crystal  symmetry  case  theory  remark  result
ordered K0.5Rb0.5UO3  No. 225  neutral rubidium vacancy defect (Vac_Rb), 40-atom cell, μi = μi(pure element)  HSE06  doubtful: it includes the strain energy of another functional's geometry  energy of formation 3.33 eV
Pb3S2Se  No. 123  antimony-for-lead substitution (Sb_Pb) (next to 5 S and 1 Se), 1 of 12 replaced  GAM  doubtful: it includes the strain energy of another functional's geometry  substitution energy E_sub 1.22 eV
MgSbSe2I  No. 12  -  PET-OMat-S (machine-learned potential)  -  mean atomic volume 28.8 Å^3/atom
orthorhombic perovskite scandium chromite  -  (001)-oriented surface, film thickness 10.0 Å  r2SCAN  not the ground state  E_vac − E_VBM 4.87 eV